Computed values

crystal, symmetry, case, functional, remark, result
super-Cmcm InSb, -, uniaxial strain ∥ [001]: +1.2%, r²SCAN-L, -, D(E) averaged from about 0.4 eV below to about 0.4 eV above EF 0.408 states/eV per atom; E(ε) − E(0) -0.398 meV atom⁻¹; longitudinal stress in uniaxial tension (+) or compression (−) 0.335 GPa
Ba₄N₂HI, "R3̄m, No. 166", "+2.25% [0001] uniaxial strain, lateral dimensions fixed", TASK, -, calculated smallest valence-to-conduction band gap at the same k-point 2.286 eV
RbK3Br4F4, Amm2, -, DFT (r2SCAN), -, "relative permittivity εr (electronic contribution, averaged over directions) 2.679; n∞ (orientational average) 1.637"
HfNbO₄, "I4₁md, No. 109", -, PET-OMat-S (machine-learned potential), -, GH 81.41 GPa; polycrystalline Young's modulus (Hill) 216.1 GPa; single-crystal elastic constant C11 417.9 GPa; single-crystal elastic constant C12 38.34 GPa; single-crystal elastic constant C13 151.9 GPa; single-crystal elastic constant C33 360.6 GPa
WSTe, "R3m, No. 160", -, r²SCAN+D3(BJ), -, cell parameter a 3.347 Å; cell parameter along the c axis 19.83 Å; calculated density 8.895 g cm⁻³; average nearest-neighbor distance 2.522 Å; smallest first-neighbour distance of sulfur 2.428 Å; distance from S to its farthest first-shell neighbor 2.428 Å
NbFe₅, "F4̄3m, No. 216", at 6 GPa, hybrid DFT (HSE06), without LO-TO splitting, highest optical phonon frequency at Γ 444 cm⁻¹
CaLaPd₂As₂, "P3̄m1, No. 164", uniaxial strain ∥ [112̄0]: +2.4%, DFT-PBEsol, -, average volume per atom 21.3 Å3/atom
CaRu₂BGe₂, "P4/mmm, No. 123", -, DFT-PBEsol, -, lowest optical-branch frequency at the BZ center (negative for an imaginary mode) 32.22 cm⁻¹; basal-plane ρe-ph at 300 K 44.03 μΩ·cm; phonon-induced electrical resistivity in the c direction at 300 K 34.37 μΩ·cm; electron-phonon mass enhancement parameter λ 0.532; electronic mean free path at T = 300 K 4.957 nm
RuO₄, "C2/c, No. 15", at 3 GPa, HSE06+D3, -, calculated smallest valence-to-conduction band gap at the same k-point 3.735 eV
ordered Ga₀.₇₅Al₀.₂₅Sb, "Amm2, No. 38", uniaxial strain ∥ [001]: -1.2%, DFT (r2SCAN), without LO-TO splitting, highest optical phonon frequency at Γ 325 cm⁻¹
CaSn2Se3, Immm, -, DFT (LDA), -, E_f -0.94 eV atom⁻¹
RbNaSc₂S₄, "P6̄m2, No. 187", -, WC, -, hole effective mass (harmonic mean over directions) 0.557 mₑ
ordered PdIn₀.₅Ga₀.₅, "Fm3̄m, No. 225", -, rev-vdW-DF2, -, average volume per atom 16.6 Å3/atom
LuAlTa₂O₈, "Cmmm, No. 65", -, MACE-MPA-0 (machine-learned potential), -, lowest optical-branch frequency at the BZ center (negative for an imaginary mode) -32.93 cm⁻¹
Sn3Pb5O12, P1, -0.5% biaxial strain in the (001) plane, hybrid DFT (HSE06), -, calculated band-gap energy 1.71 eV
Ti₃O, "R3̄c, No. 167", -, vdW-DF2, -, E_f -1.47 eV atom⁻¹